the reaction 5 MoCl4(g) + 29/3 SiH3N(CH3)2(g) → Mo5Si3(s) + 20/3 SiHCl3(g) + 29/3 CH3NCH2(g) + 16 H2(g) / r2SCAN+rVV10//rev-vdW-DF2 (remark: this method missed its lab check, putting depositions too far uphill) / reaction energy (electronic): -0.77 eV / reaction free energy at 200 °C with each gas at 1 bar: -12.39 eV / reaction free energy at 300 °C with each gas at 1 bar: -14.38 eV / reaction free energy at 400 °C with each gas at 1 bar: -16.40 eV
reaction 2 Co(iPr-amd)2(g) + 1/2 Si2Cl6(g) → Co2Si(s) + 7/2 CH3CH(CH3)NC(CH3)NC(CH3)CH3(g) + CH3CHCH2(g) + 1/2 CH3CN(g) + 3 HCl(g) + 1/2 NH3(g), iPr-amd: N,N'-diisopropylacetamidinate / rev-vdW-DF2 (remark: this method missed its lab check, putting depositions too far uphill) / reaction energy (electronic): 2.46 eV / reaction free energy at 200 °C with each gas at 1 bar: -3.12 eV / reaction free energy at 300 °C with each gas at 1 bar: -4.14 eV / reaction free energy at 400 °C with each gas at 1 bar: -5.16 eV
reaction Ti(N(CH3)2)2Cl2(g) + NH3(g) → TiN(s) + 3/2 HN(CH3)2(g) + 1/2 CH3NCH2(g) + 2 HCl(g) / rev-vdW-DF2 (remark: this method missed its lab check, putting depositions too far uphill) / reaction energy (electronic): 1.38 eV / reaction free energy at 200 °C with each gas at 1 bar: -0.03 eV / reaction free energy at 300 °C with each gas at 1 bar: -0.27 eV / reaction free energy at 400 °C with each gas at 1 bar: -0.50 eV
the reaction Cu(acac)2(g) + H2(g) → Cu(s) + 2 Hacac(g), Hacac: acetylacetone (enol), acac: acetylacetonate / optB88-vdW//rev-vdW-DF2 (remark: this method missed its lab check, putting depositions too far uphill) / reaction energy (electronic): -1.07 eV / reaction free energy at 200 °C with each gas at 1 bar: -1.11 eV / reaction free energy at 300 °C with each gas at 1 bar: -1.14 eV / reaction free energy at 400 °C with each gas at 1 bar: -1.17 eV
reaction TiCpCl3(g) + 7 SiH2I2(g) → TiSi2(s) + CpH(g) + 7/2 SiI4(g) + 3/2 SiCl2(g) + 13/2 H2(g) / r2SCAN+rVV10//rev-vdW-DF2 (remark: this method missed its lab check, putting depositions too far uphill) / reaction energy (electronic): 3.47 eV / reaction free energy at 200 °C with each gas at 1 bar: 1.25 eV / reaction free energy at 300 °C with each gas at 1 bar: 0.84 eV / reaction free energy at 400 °C with each gas at 1 bar: 0.42 eV
reaction Zr(CH3)2Cp2(g) + 4 SiH3Cl(g) → ZrSi2(s) + CpH(g) + 2 SiCl2(g) + 7/2 C2H4(g) + 4 H2(g) / optB88-vdW//rev-vdW-DF2 (remark: this method missed its lab check, putting depositions too far uphill) / reaction energy (electronic): 3.88 eV / reaction free energy at 200 °C with each gas at 1 bar: 0.26 eV / reaction free energy at 300 °C with each gas at 1 bar: -0.48 eV / reaction free energy at 400 °C with each gas at 1 bar: -1.21 eV
the reaction Ni(CO)4(g) + 2 O2(g) → Ni(s) + 4 CO2(g) / rev-vdW-DF2 (remark: this method missed its lab check, putting depositions too far uphill) / reaction energy (electronic): -9.93 eV / reaction free energy at 200 °C with each gas at 1 bar: -10.03 eV / reaction free energy at 300 °C with each gas at 1 bar: -10.07 eV / reaction free energy at 400 °C with each gas at 1 bar: -10.11 eV
gas–solid reaction Ir(CH2CHCH2)(CO)3(g) + 6 H2O(g) → Ir(s) + 3 CO2(g) + 3 CO(g) + 17/2 H2(g), written per Ir(CH2CHCH2)(CO)3 molecule / optB88-vdW//rev-vdW-DF2 (remark: this method missed its lab check, putting depositions too far uphill) / reaction energy (electronic): 4.13 eV / reaction free energy at 200 °C with each gas at 1 bar: -1.62 eV / reaction free energy at 300 °C with each gas at 1 bar: -2.48 eV / reaction free energy at 400 °C with each gas at 1 bar: -3.35 eV
reaction Mo((CH3)3CN)2Cl2(g) + 1/2 Si2H6(g) → Mo(s) + 2 CH3C(CH2)CH3(g) + SiCl2(g) + 5/2 H2(g) + N2(g) / rev-vdW-DF2 (remark: this method missed its lab check, putting depositions too far uphill) / reaction energy (electronic): 2.69 eV / reaction free energy at 200 °C with each gas at 1 bar: -1.24 eV / reaction free energy at 300 °C with each gas at 1 bar: -1.94 eV / reaction free energy at 400 °C with each gas at 1 bar: -2.65 eV
reaction 5 TiCpCl3(g) + 27/2 Si2Cl6(g) + 5/2 H2(g) → Ti5Si3(s) + 24 SiCl4(g) + 5 CpH(g) / r2SCAN+rVV10//rev-vdW-DF2 (remark: this method missed its lab check, putting depositions too far uphill) / reaction energy (electronic): 5.42 eV / reaction free energy at 200 °C with each gas at 1 bar: 1.05 eV / reaction free energy at 300 °C with each gas at 1 bar: 0.23 eV / reaction free energy at 400 °C with each gas at 1 bar: -0.55 eV
reaction 2 Ni(iPr-amd)2(g) + 4 [Al(CH3)2Cl]2(g) → Ni2Al3(s) + 4 Al(iPr-amd)Cl2(g) + Al(CH3)3(g) + 13 CH3(g), iPr-amd: N,N'-diisopropylacetamidinate / rev-vdW-DF2 (remark: this method missed its lab check, putting depositions too far uphill) / reaction energy (electronic): 16.93 eV / reaction free energy at 200 °C with each gas at 1 bar: 7.25 eV / reaction free energy at 300 °C with each gas at 1 bar: 5.51 eV / reaction free energy at 400 °C with each gas at 1 bar: 3.80 eV
reaction TiCpCl3(g) + SiCl4(g) + 4 H2(g) → TiSi(s) + CpH(g) + 7 HCl(g) / rev-vdW-DF2 (remark: this method missed its lab check, putting depositions too far uphill) / reaction energy (electronic): 6.26 eV / reaction free energy at 200 °C with each gas at 1 bar: 4.74 eV / reaction free energy at 300 °C with each gas at 1 bar: 4.42 eV / reaction free energy at 400 °C with each gas at 1 bar: 4.10 eV
reaction Pt(CH3)3Cp(g) + 8 NH3(g) → Pt(s) + 8 HCN(g) + 15 H2(g) / optB88-vdW//rev-vdW-DF2 (remark: this method missed its lab check, putting depositions too far uphill) / reaction energy (electronic): 15.47 eV / reaction free energy at 200 °C with each gas at 1 bar: 3.57 eV / reaction free energy at 300 °C with each gas at 1 bar: 1.78 eV / reaction free energy at 400 °C with each gas at 1 bar: -0.05 eV
the reaction MoCl4(g) + 10/3 SiH3N(CH3)2(g) → MoSi2(s) + 4/3 SiCl3N(CH3)2(g) + 2 CH3NCH2(g) + 6 H2(g) / optB88-vdW//rev-vdW-DF2 (remark: this method missed its lab check, putting depositions too far uphill) / reaction energy (electronic): -1.36 eV / reaction free energy at 200 °C with each gas at 1 bar: -4.31 eV / reaction free energy at 300 °C with each gas at 1 bar: -4.82 eV / reaction free energy at 400 °C with each gas at 1 bar: -5.34 eV
the reaction Ru(acac)2(CO)2(g) → Ru(s) + 3 C2H4(g) + 6 CO(g) + H2(g), acac: acetylacetonate / optB88-vdW//rev-vdW-DF2 (remark: this method missed its lab check, putting depositions too far uphill) / reaction energy (electronic): 8.95 eV / reaction free energy at 200 °C with each gas at 1 bar: 1.48 eV / reaction free energy at 300 °C with each gas at 1 bar: 0.10 eV / reaction free energy at 400 °C with each gas at 1 bar: -1.26 eV
reaction 1/2 [RuCl2(CO)3]2(g) + 5/3 Al(C2H5)3(g) → RuAl(s) + 2/3 AlCl3(g) + 5 C2H4(g) + 3 CO(g) + 5/2 H2(g) / optB88-vdW//rev-vdW-DF2 (remark: this method missed its lab check, putting depositions too far uphill) / reaction energy (electronic): 4.36 eV / reaction free energy at 200 °C with each gas at 1 bar: -2.33 eV / reaction free energy at 300 °C with each gas at 1 bar: -3.53 eV / reaction free energy at 400 °C with each gas at 1 bar: -4.72 eV
reaction Zr(CH3O)(MeCp)2(CH3)(g) + 11/4 [Al(CH3)2Cl]2(g) → ZrAl3(s) + 2/3 Al(CH3)3(g) + 11/6 AlCl3(g) + 11/3 cyclo[C(CH2)CHCHCHCH](g) + CO(g) + 25/2 H2(g) / r2SCAN+rVV10//rev-vdW-DF2 (remark: this method missed its lab check, putting depositions too far uphill) / reaction energy (electronic): 19.09 eV / reaction free energy at 200 °C with each gas at 1 bar: 7.52 eV / reaction free energy at 300 °C with each gas at 1 bar: 5.63 eV / reaction free energy at 400 °C with each gas at 1 bar: 3.73 eV
the reaction Co(Me-amd)2(g) + Si2H6(g) → CoSi2(s) + 2 CH3CHNCH3(g) + 2 HCN(g) + 4 H2(g), Me-amd: N,N'-dimethylacetamidinate / rev-vdW-DF2 (remark: this method missed its lab check, putting depositions too far uphill) / reaction energy (electronic): 0.79 eV / reaction free energy at 200 °C with each gas at 1 bar: -3.38 eV / reaction free energy at 300 °C with each gas at 1 bar: -4.13 eV / reaction free energy at 400 °C with each gas at 1 bar: -4.87 eV
the reaction WCl6(g) + 3 CH3CH2OH(g) → W(s) + 3 CH3CHO(g) + 6 HCl(g) / rev-vdW-DF2 (remark: this method missed its lab check, putting depositions too far uphill) / reaction energy (electronic): 3.92 eV / reaction free energy at 200 °C with each gas at 1 bar: -0.39 eV / reaction free energy at 300 °C with each gas at 1 bar: -1.11 eV / reaction free energy at 400 °C with each gas at 1 bar: -1.85 eV
reaction Ni(EtCp)2(g) + 2 SiH3CH3(g) → NiSi2(s) + 2 cyclo[C(CHCH3)CHCHCHCH](g) + 3 H2(g) + 2 CH4(g) / r2SCAN+rVV10//rev-vdW-DF2 (remark: this method missed its lab check, putting depositions too far uphill) / reaction energy (electronic): 0.11 eV / reaction free energy at 200 °C with each gas at 1 bar: -2.43 eV / reaction free energy at 300 °C with each gas at 1 bar: -2.90 eV / reaction free energy at 400 °C with each gas at 1 bar: -3.37 eV
reaction Ti(CH3)2Cp2(g) + 2 (CH3)3CNH2(g) → Ti(s) + 2 CpH(g) + 2 CH3C(CH3)NH(g) + 4 CH3(g) / r2SCAN+rVV10//rev-vdW-DF2 (remark: this method missed its lab check, putting depositions too far uphill) / reaction energy (electronic): 11.35 eV / reaction free energy at 200 °C with each gas at 1 bar: 6.52 eV / reaction free energy at 300 °C with each gas at 1 bar: 5.66 eV / reaction free energy at 400 °C with each gas at 1 bar: 4.81 eV
reaction Sc(Me-amd)Cp2(g) + 3 AlH3(N(CH3)3)(g) → Al3Sc(s) + 30/11 CpH(g) + 24/11 N(CH3)3(g) + 31/11 HCN(g) + 89/11 H2(g), Me-amd: N,N'-dimethylacetamidinate / r2SCAN+rVV10//rev-vdW-DF2 (remark: this method missed its lab check, putting depositions too far uphill) / reaction energy (electronic): 9.96 eV / reaction free energy at 200 °C with each gas at 1 bar: 1.25 eV / reaction free energy at 300 °C with each gas at 1 bar: -0.30 eV / reaction free energy at 400 °C with each gas at 1 bar: -1.85 eV
reaction Ta((CH3)3CN)(N(CH3)2)3(g) + 3 [Al(CH3)2Cl]2(g) → Al3Ta(s) + 3 Al(CH3)Cl2(g) + CH3C(CH2)CH3(g) + 3 CH3NCH2(g) + 5/4 C2H4(g) + HCN(g) + 3/2 H2(g) + 11/2 CH4(g) / RPBE//rev-vdW-DF2 (remark: this method missed its lab check, putting depositions too far uphill) / reaction energy (electronic): 5.74 eV / reaction free energy at 200 °C with each gas at 1 bar: -3.02 eV / reaction free energy at 300 °C with each gas at 1 bar: -4.66 eV / reaction free energy at 400 °C with each gas at 1 bar: -6.27 eV
the reaction Rh(CH2CHCH2)(CO)2(g) + 7/2 H2(g) → Rh(s) + 2 CO(g) + 3 CH4(g) / RPBE//rev-vdW-DF2 (remark: this method missed its lab check, putting depositions too far uphill) / reaction energy (electronic): -2.28 eV / reaction free energy at 200 °C with each gas at 1 bar: -2.30 eV / reaction free energy at 300 °C with each gas at 1 bar: -2.39 eV / reaction free energy at 400 °C with each gas at 1 bar: -2.47 eV